Computed values

(001) beta-ruthenium tetraphosphide surface (#2), 11.6 Å film
functional: PBE
calculated electronic band gap: 0.2 eV
measured: bulk RuP4 (h, triclinic, P-1): band gap 0.64 eV (powder, 400 to 550 K, thermal gap, twice the resistivity activation energy, resistivity vs temperature)

L21 FeCo2Ge
functional: PBE
lattice constant a: 5.739 angstrom
density: 8.656 g/cm³
⟨dNN⟩: 2.485 angstrom
separation of the closest pair of atoms: 2.485 angstrom
measured: a = 5.743 Å

Cd4TeS3 (P-43m)
functional: CHGNet 0.3.0+D3(BJ) (machine-learned potential)
cell volume per atom: 27 Å^3/atom

(100) N2 Ti1 Zr1 surface (#59), 6.2 Å film
functional: revPBE
N(E) within ~0.2 eV of EF: 0.463 states/eV per atom

As5 Ga6 Sb1 (#1), neutral Cu_i, 24-atom cell
functional: PBEsol
maximum atomic displacement in the host lattice: 0.159 angstrom

B4 C4 Ca1 Ti1 (#83), neutral V_Ti, 40-atom cell, from the pure elements
functional: PBE
remark: doubtful: it includes the strain energy of another functional's geometry
defect formation energy: 3.3 eV

As1 P1 Si2, two-dimensional (2D) nanosheet
functional: PBE+D3(BJ)
remark: doubtful
electron affinity χ: 3.9 eV

Mo1 Si4 Ti3 (#47), neutral V_Ti (site 1 of 3), under -1.5% of biaxial strain in the (010) plane (on the ordered crystal's own axes), 32-atom cell
functional: r²SCAN
N(E) within ~0.4 eV of EF: 0.544 states/eV per atom